First-principles data

Crystal	Space group	Case	Functional	Remark	Energy of formation [eV]
CdHg4Se3Te2	Cm, #8	neutral vacant Hg site (site 1 of 4), 30-atom host supercell, chemical potentials taken from the elemental phases	HSE	doubtful: it includes the strain energy of another functional's geometry	2.65
Sr2Ir4GeSb3	P-4m2, #115	neutral vacant Sb site (4-fold site), 30-atom host supercell, chemical potentials taken from the elemental phases	PET-MAD-S 1.6 (machine-learned potential)	-	1.84
La2Cl5At	Pm, #6	neutral vacant At site, 32-atom host supercell, chemical potentials taken from the elemental phases	HSE	doubtful: this method may have relaxed the cell to another structure than the given one	3.20
Sc2MnS4	Fd-3m	neutral Li interstitial, 28-atom cell, from the pure elements	r²SCAN	not the ground state	-0.44
hafnium tantalum tungsten carbide (Hf2Ta2WC5)	R-3m, #166	neutral vacant W site, 40-atom host supercell, chemical potentials taken from the elemental phases	GGA-PBEsol	-	2.20
intermetallic Ca2Pt3InAl4	P-4m2, #115	neutral vacant Pt site (5-fold site), 30-atom host supercell, chemical potentials taken from the elemental phases	HSE	doubtful: it includes the strain energy of another functional's geometry	3.47
Y2Ni4GeAs3	P-4m2	neutral Ni vacancy (site 1 of 3), 30-atom cell, from the pure elements	HSE	doubtful: it includes the strain energy of another functional's geometry	0.87
Sc7Ge2Te2	Imm2, #44	neutral vacant Te site (7-fold site), 33-atom host supercell, chemical potentials taken from the elemental phases	HSE	doubtful: it includes the strain energy of another functional's geometry	3.78
zirconium niobium telluride (ZrNbTe4)	C2/m, #12	neutral vacant Nb site, 36-atom host supercell, chemical potentials taken from the elemental phases	HSE06+D3(BJ)	doubtful: it includes the strain energy of another functional's geometry	3.04
yttrium gold gallium oxide (Y4AuGaO)	P21/m, #11	neutral vacant Y site (next to 1 Au and 1 O), 28-atom host supercell, chemical potentials taken from the elemental phases	PET-OMAD-S (machine-learned potential)	-	2.46
InGeGaTe3	P3m1, #156	neutral vacant Te site (next to 3 Ga and 3 In), 24-atom host supercell, chemical potentials taken from the elemental phases	DFT-LDA	doubtful: it includes the strain energy of another functional's geometry	1.60
strontium iridium nitride (Sr2IrN2)	I4/mmm, #139	neutral vacant N site, 25-atom host supercell, chemical potentials taken from the elemental phases	r2SCAN+SOC	-	2.86